Compound & Symmetry & Case & Theory & Remark & Phonon heat conductivity at a temperature of 200 K [W/m·K] & Phonon heat conductivity at a temperature of 400 K [W/m·K] & Phonon heat conductivity at a temperature of 600 K [W/m·K] \\
\hline
sapphire (alumina) & - & P-for-O substitution, q = +5, P relaxed off-site to a vacancy–interstitial-like geometry, no electron–phonon scattering, defect density 1e20 cm⁻³, isotropic average & PBEsol (partly with r²SCAN force constants) + T-matrix and Boltzmann transport & the same calculation in r2SCAN missed its lab check on dopants that give free carriers; the defect's scattering is probably a little low & 33.4 & 17.2 & 12.4 \\
aluminum nitride & - & Cl-for-N substitution, charge q = 0, with off-site relaxation of Cl, n_def = 1×10²⁰ cm⁻³, avg. over directions & HSE06 (partly with r²SCAN force constants) + T-matrix and Boltzmann transport & the same calculation in r2SCAN missed its lab check; the change in the bonds probably reaches beyond the atoms calculated & 118 & 76.7 & 59.3 \\
monoclinic ZrO2 & P21/c & Zn on Zr's site, charge -2, no free-carrier scattering, 1e20 defects/cm³, averaged over directions & r²SCAN + T-matrix and Boltzmann transport & this method missed its lab check on dopants that give free carriers; the defect's scattering is probably a little low; the host's anharmonic force constants fit less well than usual & 12.1 & 6.76 & 4.92 \\
gallium nitride & - & N vacancy, q = +3, defect density 1×10²⁰ cm⁻³, without phonon-carrier scattering, orientational average & r²SCAN + T-matrix and Boltzmann transport & this method missed its lab check on dopants that give free carriers; the defect's scattering is probably a little low; a lower structure may have been missed; this charge state may not be the stable one & 130 & 75.4 & 56.1 \\